cubic BaNbO3, Zr at the Nb position (Zr_Nb), 1 out of 8 by DFT (r2SCAN) -> lattice constant a 4.113 Å, mean distance from the doped site to its 6 nearest neighbours 2.091 Å, change in volume per atom 0.942 %
V4Rh4Co [I4/mmm] by hybrid DFT (HSE06) (remark: doubtful: it includes the strain energy of another functional's geometry) -> energy of formation -0.29 eV per atom
CsMg4Bi3 [No. 123], neutral vacancy on the Bi sublattice (V_Bi) (4-fold site), 32 atoms per supercell by PBEsol+D3(BJ) -> net spin moment of the cell 0.999 μB, largest spin moment on one atom 0.047 μB
FeCoPd4Ni10 [C2/m] by hybrid DFT (HSE06) -> largest spin moment on one atom 3.301 μB